First-principles data

formula  symmetry  system  theory  HSE06 exfoliation energy without dispersion correction [meV/Å²]
AlAsO$_3$  R$\bar{3}$, No. 148  scheme: MBD-FI, parts: layers  HSE06 without dispersion (on r2SCAN+rVV10's structures)  -3.3
MnSb$_2$Se$_4$  R$\bar{3}$m, No. 166  scheme: MBD-FI, parts: layers  HSE06 without dispersion (on r2SCAN+rVV10's structures)  -1.0
3R-NbS$_2$  -  scheme: MBD-FI, parts: layers  HSE06 without dispersion (on r2SCAN+rVV10's structures)  -2.1
SnGeSe$_2$  Pmc2$_1$, No. 26  scheme: MBD-FI, parts: layers  HSE06 without dispersion (on r2SCAN+rVV10's structures)  11.5
iron vanadium selenide (Fe$_2$VSe$_3$)  P2$_1$/m, No. 11  scheme: MBD-FI, parts: layers  HSE06 without dispersion (on r2SCAN+rVV10's structures)  -3.0
Bi$_2$Pb$_2$Po$_2$S$_3$  P$\bar{3}$m1, No. 164  scheme: MBD-FI, parts: layers  HSE06 without dispersion (on r2SCAN+rVV10's structures)  2.8
rhombohedral Sb$_2$Te$_3$  -  scheme: MBD-FI, parts: layers  HSE06 without dispersion (on r2SCAN+D4's structures)  1.7
niobium telluride (Nb$_2$Te)  P4/nmm, No. 129  scheme: MBD-FI, parts: layers  the tool for HSE06 with many-body dispersion  3.3
monoclinic NbTe$_2$  C2/m, No. 12  scheme: MBD-FI, parts: layers  HSE06 without dispersion (on r2SCAN+rVV10's structures)  5.9